## ScHf5N5 in P-1, triclinic, neutral vacant hafnium site (site 3 of 3), 33 atoms per supercell
r2SCAN results
N(E) within ~0.4 eV of E_F: 0.299 states/eV per atom